## monoclinic CaInLa2O (P2/m, monoclinic), Fe_In center, 1 of 6 replaced
r2SCAN meta-GGA results
average DOS within approximately ±0.4 eV of the Fermi level: 0.547 states/eV per atom
spin polarization near E_F: -2.43 %
M_tot per cell: 1.73 μ_B
largest atomic spin magnetic moment: 3.267 μ_B

## Mg5Zr3Ta (Imm2)
r2SCAN meta-GGA results
average DOS within approximately ±0.4 eV of the Fermi level: 0.653 states/eV per atom
shear modulus (VRH average): 34.35 GPa
VRH Young's modulus: 86.70 GPa
Mg5Zr4–Mg5Ta4 mixing energy (I4/mmm endmembers as reference): 17.88 meV/atom
VRH Poisson's ratio: 0.262
polycrystalline longitudinal sound velocity: 4.701 km/s

## CaNiSi2 (C2/c), Pb substituting for Si (4-fold site), 1 in 16
vdW-DF2 results
average DOS within approximately ±0.4 eV of the Fermi level: 0.429 states/eV per atom

## hexagonal NbNi7 (P-6m2, hexagonal), Nb_Ni^{0} center (site 3 of 3), supercell of 24 atoms
TASK results
remark: doubtful: the average over energy may be far from the value at the Fermi level itself, and can even change the other way
average DOS within approximately ±0.4 eV of the Fermi level: 0.953 states/eV per atom

## tetragonal B2NRh2Sr (I4/mmm, tetragonal), B_N^{0} center, supercell of 30 atoms
DFT (PBEsol) results
average DOS within approximately ±0.4 eV of the Fermi level: 0.336 states/eV per atom

## monoclinic AgRhTe4 (P2/m, monoclinic), Sb_Ag center, 1 of 4 replaced
DFT (PBEsol) results
average DOS within approximately ±0.4 eV of the Fermi level: 0.435 states/eV per atom

## tetragonal AgSc4Zn5 (P4/mmm, tetragonal), Sc_Zn^{0} center (site 3 of 3), supercell of 40 atoms
r2SCAN meta-GGA results
average DOS within approximately ±0.4 eV of the Fermi level: 0.724 states/eV per atom

## monoclinic Cr5S8 (C2/m, monoclinic)
r2SCAN meta-GGA results
remark: not the ground state; doubtful: the cells may be in different spin or electronic states, so their differences needn't come from the stated change
average DOS within approximately ±0.4 eV of the Fermi level: 0.311 states/eV per atom
spin polarization near E_F: 44.99 %

## hexagonal Ge3Nb2Zr3 (P6_3/mcm, hexagonal), Sn_Ge center, 1 of 12 replaced
DFT (PBEsol) results
average DOS within approximately ±0.4 eV of the Fermi level: 0.595 states/eV per atom

## orthorhombic GaPtV (Cmcm, orthorhombic), W_V center, 1 of 8 replaced
DFT (PBEsol) results
average DOS within approximately ±0.4 eV of the Fermi level: 0.862 states/eV per atom
spin polarization near E_F: 5.43 %
M_tot per cell: 0.629 μ_B
largest atomic spin magnetic moment: 1.433 μ_B

## tetragonal Ga6MoNbZr8 (I-42m, tetragonal)
BLYP results
average DOS within approximately ±0.4 eV of the Fermi level: 0.972 states/eV per atom

## Heusler AlCo2Ta, Sn_Al center, 1 of 8 replaced
r2SCAN meta-GGA results
average DOS within approximately ±0.4 eV of the Fermi level: 0.182 states/eV per atom
spin polarization near E_F: 98.11 %
M_tot per cell: 17 μ_B
largest atomic spin magnetic moment: 1.218 μ_B